Computed values

r2SCAN meta-GGA run on SrTa2H6 [Cc], (22-1) surface (remark: perhaps lowered by a distortion) finished: surface energy per unit area = 1.12 J/m²
r2SCAN meta-GGA run on Nb2InSn [P2/m] finished: average volume per atom = 21.5 Å³/atom
r2SCAN meta-GGA run on NbWCo₂ [P3̄, no. 147] finished: ρ = 11.63 g/cm3, decomposition energy ΔEd (compound minus competing phases) = 47 meV per atom, cohesive energy per atom = 5.98 eV per atom, electronic density of states at the Fermi level N(EF) = 0.51 per eV per atom
r2SCAN+U run on MgCrP4O12 [C2/c] finished: average volume per atom = 12.1 Å³/atom
r2SCAN meta-GGA run on TiSnO₄ [Cmmm, no. 65] finished: average volume per atom = 11.2 Å³/atom
r2SCAN+rVV10 run on ZrNbFe4Sn2 [P4/mmm], (113) surface finished: surface energy per unit area = 1.97 J/m²
r2SCAN meta-GGA run on Fe₂GeO₅ [C2/c, no. 15] finished: average volume per atom = 10.0 Å³/atom
r2SCAN meta-GGA run on SrTiO [Ibam, no. 72] finished: average volume per atom = 17.4 Å³/atom
r2SCAN meta-GGA run on MnGaAl₂As₄ [I4̄2m, no. 121] finished: ρ = 4.30 g/cm3, decomposition energy ΔEd (compound minus competing phases) = 115 meV per atom, cohesive energy per atom = 3.51 eV per atom, electronic density of states at the Fermi level N(EF) = 0.26 per eV per atom
r2SCAN+rVV10 run on TcCCl₇ [P1̄, no. 2] finished: average volume per atom = 24.0 Å³/atom
r2SCAN+rVV10 run on WFeBi₂ [Cm, no. 8] finished: average volume per atom = 24.7 Å³/atom
r2SCAN meta-GGA run on Cs₃K₂Al₃TiF₁₈ [Cm, no. 8] finished: average volume per atom = 19.4 Å³/atom
HSE06 hybrid DFT run on RbAgPdSe₂ [P2₁/m, no. 11] finished: calculated energy gap = 0.84 eV
r2SCAN meta-GGA run on GdHfB₄ [P6/mmm, no. 191] finished: heat of formation = -0.82 eV per atom
HSE06 hybrid DFT run on MnTiN2 [P63mc] finished: calculated energy gap = 1.54 eV
r2SCAN+U+rVV10 run on Nb2VO7 [Cc] finished: average volume per atom = 11.3 Å³/atom